First-principles data

* MnCo (Pm3̄m, No. 221): SevenNet-0 (machine-learned potential) (remark: without LO-TO splitting) highest phonon wavenumber at q = 0 (without LO–TO splitting) 250 cm^-1
* 1T-VSe₂, +0.8% (0001) biaxial strain: r²SCAN+D3(BJ) average volume per atom 20.4 Å^3/atom